At the r2SCAN+rVV10 level, BaSr2Bi2 [P-3m1] shows a closest Sr–Bi contact distance of 3.33 angstrom and a closest Ba–Bi contact distance of 3.72 angstrom.
According to DFT-r2SCAN, Sr3Co2Ni4P6 [Immm] has a closest Co–P contact distance of 2.21 angstrom, a closest Ni–P contact distance of 2.23 angstrom and a closest Sr–P contact distance of 3.19 angstrom.
At the DFT-r2SCAN level, tetragonal Mg5Pd3 [I4/mcm, tetragonal] shows a Mg–Mg nearest-neighbor distance of 2.67 angstrom, a Pd–Pd nearest-neighbor distance of 2.67 angstrom and a closest Mg–Pd contact distance of 2.70 angstrom.
According to DFT-r2SCAN, tetragonal CaY5Ag4 [P4/mmm, tetragonal] has a closest Y–Ag contact distance of 3.09 angstrom and a Ca–Ca nearest-neighbor distance of 3.63 angstrom.
According to DFT-r2SCAN, orthorhombic strontium indium sulfide [Cmcm, orthorhombic] has a closest In–S contact distance of 2.52 angstrom and a closest Sr–S contact distance of 2.90 angstrom.
At the r2SCAN+rVV10 level, Cs2RbOCl [Cmcm] shows a closest Rb–O contact distance of 2.80 angstrom, a closest Cs–O contact distance of 2.88 angstrom and a closest Rb–Cl contact distance of 3.25 angstrom.
According to DFT-r2SCAN, monoclinic Ca13In14 [C2/m, monoclinic] has an In–In nearest-neighbor distance of 2.88 angstrom and a closest Ca–In contact distance of 3.17 angstrom.
According to DFT-r2SCAN, TaNbMoRh [P4mm] has a closest Nb–Mo contact distance of 2.74 angstrom, a closest Ta–Mo contact distance of 2.75 angstrom and a closest Ta–Rh contact distance of 2.77 angstrom.
According to r2SCAN+U, monoclinic CuNiF4 [Pc, monoclinic] has a closest Cu–F contact distance of 1.87 angstrom and a closest Ni–F contact distance of 2.00 angstrom.
According to r2SCAN+rVV10, trigonal Cs2RbI3 [P-3m1, trigonal] has a closest Rb–I contact distance of 3.68 angstrom and a closest Cs–I contact distance of 3.82 angstrom.
At the r2SCAN+U+rVV10 level, monoclinic TlAgMn2Br6 [C2/c, monoclinic] shows a closest Mn–Br contact distance of 2.50 angstrom, a closest Ag–Br contact distance of 2.61 angstrom and a closest Tl–Br contact distance of 3.21 angstrom.
According to DFT-r2SCAN, orthorhombic PaSc2Fe2 [Immm, orthorhombic] has a Fe–Fe nearest-neighbor distance of 2.27 angstrom, a closest Pa–Fe contact distance of 2.44 angstrom and a closest Sc–Fe contact distance of 2.76 angstrom.